First-principles data

According to the Bethe-Salpeter equation (on r2SCAN's bands, from G0W0's gap), Cs2I4Pt (space group P4/mmm) (gap: G0W0) has a calculated energy of the lowest optically active exciton (with Eg from G0W0) of 3.14 eV.
According to the Bethe-Salpeter equation (on r2SCAN's bands, from G0W0's gap), rhombohedral GeO4Zn2 has a calculated energy of the lowest optically active exciton (with Eg from G0W0) of 4.57 eV.
According to the Bethe-Salpeter equation (on r2SCAN's bands, from G0W0's gap), C6H5ON2Cl (space group P21/c) has a calculated energy of the lowest optically active exciton (with Eg from G0W0) of 4.93 eV.
According to the Bethe-Salpeter equation (on r2SCAN's bands, from G0W0's gap), Cs2Ge3O9Ti (space group P6_3/m) has a calculated energy of the lowest optically active exciton (with Eg from G0W0) of 4.63 eV.